First-principles data

[GGA-PBEsol] ordered Mg0.25Zn0.25Cd0.5Te (Cm): hole effective mass mh* harmonically averaged over directions = 0.226 m_0, Hill-averaged shear modulus GH = 15.09 GPa, E_Hill = 40.39 GPa, highest Gamma-point phonon wavenumber of the calculated cell = 258.1 cm⁻¹, enthalpy of mixing ΔH_mix from the Cm end members MgCdTe2 and ZnCdTe2 = 5.405 meV/atom, Poisson's ratio (Hill) = 0.338
[GGA-PBEsol] CaGeTe2 (R-3m): hole effective mass mh* harmonically averaged over directions = 0.792 m_0, Hill-averaged shear modulus GH = 29.63 GPa, E_Hill = 73.39 GPa, single-crystal elastic constant C11 = 82.36 GPa, single-crystal elastic constant C12 = 19.88 GPa
[LMBJ] ordered Sn0.25Ge0.5Si0.25S2 (P-4) (remark: doubtful): hole effective mass mh* harmonically averaged over directions = 2.012 m_0
[rMS-RPBEl] ordered Al0.5Ga0.5SiO3 (P31m): hole effective mass mh* harmonically averaged over directions = 0.699 m_0, enthalpy of mixing ΔH_mix from the P-31m end members GaSiO3 and AlSiO3 = -19.42 meV/atom
[mTASK] InAuTi (F-43m): hole effective mass mh* harmonically averaged over directions = 0.857 m_0
[LMBJ] RhNbGe (F-43m): hole effective mass mh* harmonically averaged over directions = 0.401 m_0
[GGA-PBEsol] ordered Ba0.5Ca0.5WO4 (I-4m2) (remark: doubtful): hole effective mass mh* harmonically averaged over directions = 2.200 m_0
[GGA-PBEsol] CuYOSe (P4/nmm): hole effective mass mh* harmonically averaged over directions = 0.526 m_0, Hill-averaged shear modulus GH = 41.53 GPa, E_Hill = 108.5 GPa, single-crystal elastic constant C11 = 191.5 GPa, single-crystal elastic constant C12 = 57.00 GPa
[GGA-PBEsol] Sr2PBr (I41/amd): hole effective mass mh* harmonically averaged over directions = 0.602 m_0, Hill-averaged shear modulus GH = 22.52 GPa, E_Hill = 55.43 GPa, single-crystal elastic constant C11 = 95.81 GPa, single-crystal elastic constant C12 = 14.31 GPa, single-crystal elastic constant C13 = 13.52 GPa
[GGA-PBEsol] BiAgFr2Cl6 (Fm-3m): hole effective mass mh* harmonically averaged over directions = 0.401 m_0, Hill-averaged shear modulus GH = 10.31 GPa, E_Hill = 27.76 GPa, single-crystal elastic constant C11 = 47.06 GPa, single-crystal elastic constant C12 = 21.44 GPa, single-crystal elastic constant C44 = 8.92 GPa
[mBJ] BaCsCO3F (P-6m2) (remark: doubtful): hole effective mass mh* harmonically averaged over directions = 6.748 m_0
[r²SCAN] AuCa2N (R3m): hole effective mass mh* harmonically averaged over directions = 3.195 m_0
[vdW-DF-cx] ordered Cs0.5Na0.5HI2 (I422): hole effective mass mh* harmonically averaged over directions = 0.759 m_0
[AM05] Mo2YLaN6 (Pm) (remark: doubtful): hole effective mass mh* harmonically averaged over directions = 1.303 m_0
[GGA-PBEsol] IrKS2 (R3m): hole effective mass mh* harmonically averaged over directions = 0.958 m_0, Hill-averaged shear modulus GH = 40.04 GPa, E_Hill = 102.4 GPa, single-crystal elastic constant C11 = 169.5 GPa, single-crystal elastic constant C12 = 61.58 GPa
[r²SCAN] Al4NAs2P (I-4) (remark: doubtful): hole effective mass mh* harmonically averaged over directions = 1.207 m_0
[r²SCAN] CdSrBaCl6 (Imm2) (remark: doubtful): hole effective mass mh* harmonically averaged over directions = 1.563 m_0
[DFT-LDA] YRa2AsO6 (Fm-3m) (remark: doubtful): hole effective mass mh* harmonically averaged over directions = 1.714 m_0
[GGA-PBEsol] AlZn2LiS4 (I-42m): hole effective mass mh* harmonically averaged over directions = 0.685 m_0, Hill-averaged shear modulus GH = 27.98 GPa, E_Hill = 73.13 GPa, single-crystal elastic constant C11 = 86.04 GPa, single-crystal elastic constant C12 = 49.19 GPa
[GGA-PBEsol] ordered In0.2Al0.8Sb0.2P0.8 (Cm): hole effective mass mh* harmonically averaged over directions = 0.329 m_0, Hill-averaged shear modulus GH = 38.63 GPa, E_Hill = 98.83 GPa, highest Gamma-point phonon wavenumber of the calculated cell = 435.4 cm⁻¹, enthalpy of mixing ΔH_mix from the Cm end members InAl4Sb5 and InAl4P5 = 34.31 meV/atom, Poisson's ratio (Hill) = 0.279
[DFT-LDA] ordered Mg0.5Cd0.5GeP2 (I-4): hole effective mass mh* harmonically averaged over directions = 0.249 m_0
[r²SCAN] ScAgOSe (P4/nmm): hole effective mass mh* harmonically averaged over directions = 0.588 m_0
[GGA-PBEsol] BeCsBr3 (Cmc21): hole effective mass mh* harmonically averaged over directions = 1.559 m_0, highest Gamma-point phonon wavenumber of the calculated cell = 545.5 cm⁻¹
[rMGGAC] KRbS (P4/nmm): hole effective mass mh* harmonically averaged over directions = 2.180 m_0
[MS0] TaBaNO2 (P4mm) (remark: doubtful): hole effective mass mh* harmonically averaged over directions = 1.558 m_0
[DFT-LDA] CsK4H5 (C2/m): hole effective mass mh* harmonically averaged over directions = 1.384 m_0
[HSE] In3Hg3As2PSe3 (Cm): hole effective mass mh* harmonically averaged over directions = 0.120 m_0, enthalpy of mixing ΔH_mix from the R3m end members HgInAsSe and HgInPSe = -0.284 meV/atom
[GGA-PBEsol] AlGa2P2As (Cm): hole effective mass mh* harmonically averaged over directions = 0.217 m_0, Hill-averaged shear modulus GH = 47.33 GPa, E_Hill = 118.7 GPa, Poisson's ratio (Hill) = 0.254, empirical Vickers hardness estimate = 7.147 GPa
[r²SCAN] BiYNa2Te3Se (Pm) (remark: doubtful): hole effective mass mh* harmonically averaged over directions = 0.666 m_0
[GAM] BeRb4As2 (R-3m): hole effective mass mh* harmonically averaged over directions = 1.802 m_0
[GGA-PBEsol] Al2CuLiSe4 (I-4): hole effective mass mh* harmonically averaged over directions = 0.581 m_0, Hill-averaged shear modulus GH = 22.69 GPa, E_Hill = 59.83 GPa, single-crystal elastic constant C11 = 73.80 GPa, single-crystal elastic constant C12 = 42.98 GPa
[GGA-PBEsol] ordered NaLiCdSe1.5S0.5 (C2): hole effective mass mh* harmonically averaged over directions = 0.336 m_0